Calculated properties

r2SCAN gives the (21-31) surface of IrB [P-6m2] a surface energy σ of 2.06 J/m². r2SCAN gives a (010)-oriented CZGeS surface [#7] a surface energy σ of 0.38 J/m².